DFT results

* Cu₂FeSc₈ (space group No. 12), (110) surface plane, film 8.9 angstroms in thickness: DFT-r2SCAN density of states within about 0.2 eV of the Fermi energy 1.051 states/eV per atom
* ZrHfSe₆ (space group No. 2): HSE06+D3 volume per atom 24.0 Å³/atom
* Nb₂WTi₂C₅ (space group No. 160), Nb-site Hf (site 2 of 2), 1/8 substitution: DFT-PBEsol (remark: doubtful: the cells may differ in a second way, such as a distortion that only some of them made, so their differences needn't come from the stated change) density of states within about 0.4 eV of the Fermi energy 0.299 states/eV per atom
* WRh₂O₆ (space group No. 136), W-site Cr, 1/4 substitution: PBEsol+DMFT max. long-lived d moment (PM state) 2.605 μB, largest instantaneous d-electron local moment 2.883 μB
* Fe4CoPd2Ni (space group P4/mmm), neutral N interstitial, 32-atom cell, from the pure elements: r2SCAN+rVV10 (remark: doubtful: it includes the strain energy of another functional's geometry) E_form -0.43 eV
* V₂Ti₃HfSi₄Ge₂ (space group No. 25): DFT-PBEsol avg. distance from Hf to its 12 NNs 2.814 Å
* Y3ScIn4N8 (space group Cm), Ti substituting for In (site 3 of 4), 1 in 8: DFT-r2SCAN substitution energy -2.73 eV
* Cu₃Au₂Pd₃ (space group No. 47), Pd-site Pt (site 2 of 3), 1/12 substitution: MACE-MPA-0 (machine-learned potential) substitution energy 0.11 eV
* Pt5Cu4 (space group I4/mmm), (100) surface, 16.1 Å film: DFT-PBEsol work function φ 4.98 eV
* W2V2S7Se (space group P3m1), As substituting for S (site 6 of 7), 1 in 21: PBEsol+DMFT max. long-lived d moment (PM state) 0.563 μB, largest instantaneous d-electron local moment 1.853 μB
* ε-TaN (space group No. 189), Ta-site Pd (3-fold site), 1/18 substitution: DFT-PBEsol density of states within about 0.4 eV of the Fermi energy 0.217 states/eV per atom
* Zr4PtSi (space group P4/mcc), neutral Pt-on-Zr antisite, 24-atom cell, from the pure elements: r2SCAN+rVV10+SOC E_form -0.20 eV